- HfNi2Si2 (space group I4/mmm): r2SCAN+SOC + Boltzmann transport (remark: the same calculation in r2SCAN missed its lab check) phonon-limited electrical resistivity along a at 373 K 20.2 μΩ-cm, phonon-limited electrical resistivity along c at 373 K 10.9 μΩ-cm, orientationally averaged phonon-limited resistivity at 373 K 15.8 μΩ-cm
- L10 PtZn (space group P4/mmm, #123): r2SCAN + Boltzmann transport (remark: this method missed its lab check) phonon-limited electrical resistivity along a at 373 K 4.60 μΩ-cm, phonon-limited electrical resistivity along c at 373 K 3.10 μΩ-cm, orientationally averaged phonon-limited resistivity at 373 K 3.96 μΩ-cm
- SnP (space group I4mm): r2SCAN+SOC + Boltzmann transport (remark: the same calculation in r2SCAN missed its lab check) phonon-limited electrical resistivity along a at 373 K 7.86 μΩ-cm, phonon-limited electrical resistivity along c at 373 K 61.4 μΩ-cm, orientationally averaged phonon-limited resistivity at 373 K 11.1 μΩ-cm
- Cu3Sn (space group P63/mmc): PBEsol + Boltzmann transport (remark: the same calculation in r2SCAN missed its lab check) phonon-limited electrical resistivity along a at 373 K 9.33 μΩ-cm, phonon-limited electrical resistivity along c at 373 K 7.82 μΩ-cm, orientationally averaged phonon-limited resistivity at 373 K 8.77 μΩ-cm
- tetragonal MgAl$_{2}$ (space group I4$_{1}$/amd, #141): RPBE + Boltzmann transport (remark: the same calculation in r2SCAN missed its lab check) phonon-limited electrical resistivity along a at 373 K 8.10 μΩ-cm, phonon-limited electrical resistivity along c at 373 K 9.20 μΩ-cm, orientationally averaged phonon-limited resistivity at 373 K 8.43 μΩ-cm
- orthorhombic ScGe (space group Cmcm, #63): RPBE + Boltzmann transport (remark: the same calculation in r2SCAN missed its lab check) phonon-limited electrical resistivity along a at 373 K 85.0 μΩ-cm, phonon-limited electrical resistivity along b at 373 K 45.8 μΩ-cm, phonon-limited electrical resistivity along c at 373 K 15.3 μΩ-cm, orientationally averaged phonon-limited resistivity at 373 K 30.3 μΩ-cm
- CuAu-type LiBi: RPBE + Boltzmann transport (remark: the same calculation in r2SCAN missed its lab check) phonon-limited electrical resistivity along a at 373 K 13.2 μΩ-cm, phonon-limited electrical resistivity along c at 373 K 30.0 μΩ-cm, orientationally averaged phonon-limited resistivity at 373 K 16.2 μΩ-cm
- RhSi (space group Pnma): RPBE + Boltzmann transport (remark: the same calculation in r2SCAN missed its lab check) phonon-limited electrical resistivity along a at 373 K 346 μΩ-cm, phonon-limited electrical resistivity along b at 373 K 35.8 μΩ-cm, phonon-limited electrical resistivity along c at 373 K 95.0 μΩ-cm, orientationally averaged phonon-limited resistivity at 373 K 72.6 μΩ-cm
- CrB-type ScSi (space group Cmcm): RPBE + Boltzmann transport (remark: the same calculation in r2SCAN missed its lab check) phonon-limited electrical resistivity along a at 373 K 66.8 μΩ-cm, phonon-limited electrical resistivity along b at 373 K 42.3 μΩ-cm, phonon-limited electrical resistivity along c at 373 K 12.3 μΩ-cm, orientationally averaged phonon-limited resistivity at 373 K 25.0 μΩ-cm
- D011 Al$_{3}$Ni: RPBE + Boltzmann transport (remark: the same calculation in r2SCAN missed its lab check) phonon-limited electrical resistivity along a at 373 K 19.7 μΩ-cm, phonon-limited electrical resistivity along b at 373 K 15.3 μΩ-cm, phonon-limited electrical resistivity along c at 373 K 19.5 μΩ-cm, orientationally averaged phonon-limited resistivity at 373 K 17.9 μΩ-cm
- Sc2RuIn (space group P4/mmm): r2SCAN+SOC + Boltzmann transport (remark: the same calculation in r2SCAN missed its lab check) phonon-limited electrical resistivity along a at 373 K 24.4 μΩ-cm, phonon-limited electrical resistivity along c at 373 K 11.6 μΩ-cm, orientationally averaged phonon-limited resistivity at 373 K 17.8 μΩ-cm
- niccolite (NiAs): r2SCAN + Boltzmann transport (remark: this method missed its lab check; the lattice has imaginary phonons at 295 K in one or more functionals) phonon-limited electrical resistivity along a at 373 K 18.8 μΩ-cm, phonon-limited electrical resistivity along c at 373 K 19.2 μΩ-cm, orientationally averaged phonon-limited resistivity at 373 K 18.9 μΩ-cm
- orthorhombic CuS$_{2}$ (space group Pnnm, #58): r2SCAN + Boltzmann transport (remark: this method missed its lab check) phonon-limited electrical resistivity along a at 373 K 22.1 μΩ-cm, phonon-limited electrical resistivity along b at 373 K 33.4 μΩ-cm, phonon-limited electrical resistivity along c at 373 K 31.4 μΩ-cm, orientationally averaged phonon-limited resistivity at 373 K 28.0 μΩ-cm
- D022 VNi$_{3}$ (space group I4/mmm, #139): RPBE + Boltzmann transport (remark: the same calculation in r2SCAN missed its lab check) phonon-limited electrical resistivity along a at 373 K 20.7 μΩ-cm, phonon-limited electrical resistivity along c at 373 K 20.3 μΩ-cm, orientationally averaged phonon-limited resistivity at 373 K 20.6 μΩ-cm
- hexagonal LiPd (space group P-6m2, #187): r2SCAN + Boltzmann transport (remark: this method missed its lab check) phonon-limited electrical resistivity along a at 373 K 2.95 μΩ-cm, phonon-limited electrical resistivity along c at 373 K 12.3 μΩ-cm, orientationally averaged phonon-limited resistivity at 373 K 3.95 μΩ-cm
- D019 MoRh3 (space group P63/mmc): RPBE + Boltzmann transport (remark: the same calculation in r2SCAN missed its lab check) phonon-limited electrical resistivity along a at 373 K 27.0 μΩ-cm, phonon-limited electrical resistivity along c at 373 K 26.9 μΩ-cm, orientationally averaged phonon-limited resistivity at 373 K 27.0 μΩ-cm